Relaxed structures from a DFT study of Be on Al's site in Al2O3 (R-3c)

They can include metastable forms, forms that only their symmetry keeps from distorting, and reference structures, such as a clean host or a free molecule. Many lattices were held, and may come from another functional. Learned potentials proposed many of the starting structures, and made any amorphous part.

A supercell with the defect (31 Al, 1 Be and 48 O atoms, charge +2, net moment 3 μB), relaxed in r2SCAN:
80
Lattice="4.7596 8.2438 0 9.5191 0 0 4.7596 -2.7479 -8.6642" pbc="T T T"
Al 9.514 0.024 -8.449
Al 14.276 0 -8.351
Al 11.881 4.104 -8.447
Al 16.681 4.115 -8.449
O 5.684 -1.388 -7.557
O 10.424 -1.358 -7.573
O 7.848 -0.099 -7.604
O 12.612 -0.108 -7.557
O 10.247 1.488 -7.595
O 15.017 1.496 -7.557
O 8.062 2.747 -7.596
O 12.818 2.725 -7.597
O 10.246 4.008 -7.594
O 15.029 4.016 -7.572
O 12.621 5.586 -7.571
O 17.409 5.616 -7.6
Al 7.143 1.394 -6.717
Al 11.879 1.368 -6.717
Al 9.533 5.481 -6.718
Al 14.279 5.496 -6.737
Al 9.518 2.747 -6.309
Al 7.116 -1.387 -6.222
Al 11.899 -1.349 -6.223
Al 14.3 2.735 -6.223
O 4.03 -1.493 -5.408
O 8.779 -1.488 -5.427
O 6.416 0.114 -5.408
O 11.162 0.125 -5.399
O 8.606 1.381 -5.421
O 13.351 1.378 -5.407
O 6.426 2.636 -5.398
O 11.159 2.642 -5.418
O 8.788 4.22 -5.42
O 13.558 4.225 -5.424
O 10.968 5.48 -5.397
O 15.741 5.507 -5.427
Al 4.759 0 -4.566
Al 9.506 -0.009 -4.595
Al 7.134 4.137 -4.595
Al 11.916 4.117 -4.595
Al 7.129 1.37 -4.079
Al 11.906 1.367 -4.077
Al 9.519 5.505 -4.076
Al 14.279 5.497 -4.085
O 5.698 4.111 -3.266
O 12.609 5.377 -3.266
O 15.009 7.002 -3.265
O 3.3 -0.003 -3.245
O 8.072 0.019 -3.239
O 5.486 1.265 -3.245
O 10.229 1.332 -3.236
Be 9.518 2.745 -3.229
O 7.94 2.84 -3.236
O 12.604 2.862 -3.236
O 10.386 4.07 -3.229
O 7.878 5.366 -3.239
O 10.249 6.983 -3.246
Al 4.752 2.747 -2.416
Al 7.144 6.863 -2.416
Al 11.901 6.88 -2.417
Al 9.532 0.012 -1.963
Al 7.144 4.105 -1.962
Al 11.886 4.132 -1.962
Al 4.76 0 -1.929
O 1.645 -0.104 -1.096
O 6.406 -0.117 -1.075
O 4.039 1.483 -1.075
O 6.229 2.749 -1.097
O 4.031 4.01 -1.106
O 6.414 5.606 -1.105
O 11.166 5.6 -1.097
O 8.595 6.877 -1.074
O 13.358 6.873 -1.105
O 8.779 1.384 -0.896
O 11.077 2.793 -0.892
O 8.706 4.07 -0.896
Al 4.76 5.496 -0.273
Al 2.429 1.286 -0.2
Al 7.041 1.376 -0.202
Al 9.57 5.578 -0.201

A supercell with the defect (31 Al, 1 Be and 48 O atoms, charge +2, net moment 3 μB), relaxed in HSE06:
80
Lattice="4.7596 8.2438 0 9.5191 0 0 4.7596 -2.7479 -8.6642" pbc="T T T"
Al 9.503 0.026 -8.44
Al 11.884 4.094 -8.44
Al 16.689 4.123 -8.441
Al 14.277 0 -8.297
O 5.683 -1.393 -7.558
O 10.419 -1.356 -7.568
O 7.838 -0.104 -7.609
O 12.61 -0.104 -7.557
O 10.245 1.489 -7.596
O 15.023 1.497 -7.558
O 8.064 2.748 -7.597
O 12.828 2.718 -7.608
O 10.247 4.007 -7.595
O 15.034 4.02 -7.567
O 12.622 5.58 -7.567
O 17.41 5.63 -7.608
Al 7.15 1.39 -6.72
Al 11.879 1.375 -6.719
Al 9.528 5.478 -6.719
Al 14.279 5.496 -6.732
Al 9.518 2.748 -6.312
Al 7.121 -1.384 -6.218
Al 11.9 -1.353 -6.218
Al 14.297 2.736 -6.218
O 4.031 -1.493 -5.407
O 8.781 -1.49 -5.421
O 6.416 0.115 -5.407
O 11.163 0.126 -5.4
O 8.607 1.383 -5.42
O 13.351 1.377 -5.406
O 6.427 2.634 -5.4
O 11.158 2.641 -5.42
O 8.791 4.22 -5.42
O 13.558 4.226 -5.421
O 10.967 5.482 -5.399
O 15.74 5.506 -5.422
Al 4.759 0 -4.565
Al 9.508 -0.008 -4.602
Al 7.136 4.135 -4.603
Al 11.912 4.117 -4.603
Al 7.129 1.371 -4.078
Al 11.905 1.367 -4.078
Al 9.52 5.505 -4.077
Al 14.279 5.496 -4.087
Be 9.517 2.747 -3.273
O 5.693 4.107 -3.266
O 12.608 5.382 -3.266
O 15.013 7 -3.266
O 3.3 -0.002 -3.245
O 8.075 0.02 -3.237
O 5.486 1.264 -3.245
O 10.227 1.333 -3.236
O 7.94 2.842 -3.236
O 12.601 2.863 -3.236
O 10.387 4.068 -3.234
O 7.878 5.362 -3.237
O 10.249 6.984 -3.245
Al 4.745 2.742 -2.415
Al 7.15 6.861 -2.415
Al 11.9 6.885 -2.416
Al 9.544 -0.008 -1.979
Al 7.12 4.104 -1.98
Al 11.894 4.149 -1.979
Al 4.759 0 -1.929
O 1.646 -0.102 -1.095
O 6.404 -0.118 -1.074
O 4.039 1.482 -1.075
O 6.23 2.747 -1.095
O 4.026 4.009 -1.106
O 6.415 5.603 -1.106
O 11.164 5.598 -1.096
O 8.596 6.879 -1.074
O 13.36 6.875 -1.106
O 8.782 1.383 -0.895
O 11.071 2.793 -0.894
O 8.705 4.068 -0.894
Al 4.76 5.496 -0.275
Al 2.44 1.274 -0.189
Al 7.023 1.372 -0.19
Al 9.575 5.597 -0.189

A supercell with the defect (31 Al, 1 Be and 48 O atoms, charge +2, net moment 3 μB), relaxed in PBEsol:
80
Lattice="4.7596 8.2438 0 9.5191 0 0 4.7596 -2.7479 -8.6642" pbc="T T T"
Al 9.522 0.022 -8.441
Al 14.277 0 -8.42
Al 11.882 4.107 -8.437
Al 16.672 4.112 -8.444
O 5.685 -1.383 -7.56
O 10.43 -1.361 -7.575
O 7.865 -0.102 -7.581
O 12.616 -0.114 -7.565
O 10.251 1.491 -7.593
O 15.01 1.491 -7.563
O 8.062 2.744 -7.596
O 12.815 2.747 -7.565
O 10.241 4.008 -7.592
O 15.022 4.013 -7.574
O 12.621 5.591 -7.573
O 17.396 5.602 -7.574
Al 7.135 1.392 -6.72
Al 11.889 1.364 -6.727
Al 9.533 5.487 -6.728
Al 14.279 5.496 -6.741
Al 9.518 2.745 -6.302
Al 7.117 -1.384 -6.225
Al 11.897 -1.356 -6.229
Al 14.291 2.743 -6.227
O 4.03 -1.492 -5.41
O 8.779 -1.487 -5.426
O 6.415 0.115 -5.408
O 11.164 0.122 -5.4
O 8.602 1.38 -5.422
O 13.35 1.375 -5.408
O 6.419 2.635 -5.401
O 11.16 2.641 -5.413
O 8.788 4.221 -5.418
O 13.558 4.232 -5.415
O 10.967 5.48 -5.401
O 15.736 5.505 -5.425
Al 4.759 0.001 -4.571
Al 9.507 -0.006 -4.588
Al 7.131 4.134 -4.591
Al 11.914 4.119 -4.586
Al 7.129 1.371 -4.078
Al 11.904 1.367 -4.075
Al 9.52 5.502 -4.075
Al 14.279 5.497 -4.077
O 5.703 4.114 -3.261
O 12.608 5.374 -3.262
O 15.004 7.003 -3.261
O 3.301 -0.002 -3.243
O 8.068 0.016 -3.243
O 5.485 1.264 -3.244
O 10.227 1.327 -3.246
Be 9.517 2.744 -3.174
O 7.936 2.843 -3.246
O 12.609 2.86 -3.236
O 10.392 4.071 -3.234
O 7.876 5.371 -3.246
O 10.248 6.983 -3.247
Al 4.759 2.753 -2.416
Al 7.138 6.863 -2.417
Al 11.903 6.875 -2.417
Al 4.761 0.002 -1.925
Al 9.519 0.037 -1.946
Al 7.178 4.1 -1.943
Al 11.87 4.112 -1.939
O 1.645 -0.107 -1.095
O 6.409 -0.116 -1.074
O 4.041 1.487 -1.073
O 6.227 2.751 -1.099
O 4.034 4.009 -1.101
O 6.419 5.607 -1.101
O 11.168 5.604 -1.096
O 8.593 6.875 -1.076
O 13.357 6.876 -1.102
O 8.781 1.4 -0.919
O 11.075 2.787 -0.905
O 8.725 4.062 -0.925
Al 4.761 5.497 -0.274
Al 2.416 1.305 -0.212
Al 7.07 1.38 -0.215
Al 9.557 5.55 -0.214

A supercell with the defect (31 Al, 1 Be and 48 O atoms, charge +2, net moment 3 μB), relaxed in RPBE:
80
Lattice="4.7596 8.2438 0 9.5191 0 0 4.7596 -2.7479 -8.6642" pbc="T T T"
Al 9.522 0.022 -8.444
Al 14.276 0.001 -8.412
Al 11.881 4.108 -8.439
Al 16.673 4.112 -8.446
O 5.68 -1.383 -7.56
O 10.426 -1.36 -7.575
O 7.864 -0.097 -7.585
O 12.619 -0.11 -7.564
O 10.253 1.487 -7.593
O 15.013 1.488 -7.562
O 8.058 2.744 -7.596
O 12.81 2.743 -7.57
O 10.244 4.012 -7.592
O 15.025 4.017 -7.574
O 12.622 5.587 -7.572
O 17.401 5.6 -7.579
Al 7.136 1.392 -6.719
Al 11.887 1.364 -6.724
Al 9.533 5.486 -6.725
Al 14.279 5.496 -6.741
Al 9.518 2.746 -6.302
Al 7.116 -1.385 -6.225
Al 11.897 -1.354 -6.228
Al 14.294 2.741 -6.227
O 4.028 -1.489 -5.409
O 8.776 -1.484 -5.427
O 6.413 0.111 -5.408
O 11.161 0.12 -5.399
O 8.607 1.38 -5.42
O 13.354 1.376 -5.408
O 6.42 2.639 -5.399
O 11.157 2.645 -5.412
O 8.786 4.217 -5.416
O 13.557 4.227 -5.417
O 10.971 5.479 -5.399
O 15.741 5.506 -5.426
Al 4.759 0.001 -4.57
Al 9.506 -0.007 -4.589
Al 7.131 4.136 -4.591
Al 11.916 4.119 -4.588
Al 7.13 1.372 -4.076
Al 11.904 1.366 -4.073
Al 9.52 5.502 -4.074
Al 14.279 5.497 -4.078
O 5.699 4.114 -3.262
O 12.61 5.378 -3.263
O 15.007 6.999 -3.262
O 3.297 -0.002 -3.243
O 8.065 0.016 -3.242
O 5.487 1.268 -3.244
O 10.231 1.333 -3.236
Be 9.518 2.744 -3.181
O 7.94 2.836 -3.236
O 12.61 2.857 -3.236
O 10.385 4.07 -3.226
O 7.879 5.373 -3.244
O 10.25 6.98 -3.247
Al 4.757 2.753 -2.416
Al 7.139 6.863 -2.417
Al 11.903 6.875 -2.417
Al 4.761 0.002 -1.925
Al 9.521 0.033 -1.949
Al 7.173 4.101 -1.946
Al 11.873 4.114 -1.943
O 1.643 -0.104 -1.095
O 6.407 -0.113 -1.075
O 4.038 1.483 -1.074
O 6.231 2.752 -1.099
O 4.031 4.013 -1.102
O 6.417 5.603 -1.102
O 11.166 5.599 -1.097
O 8.597 6.875 -1.076
O 13.361 6.876 -1.102
O 8.778 1.399 -0.923
O 11.075 2.785 -0.911
O 8.725 4.064 -0.927
Al 4.761 5.497 -0.274
Al 2.417 1.301 -0.212
Al 7.065 1.38 -0.214
Al 9.56 5.554 -0.213
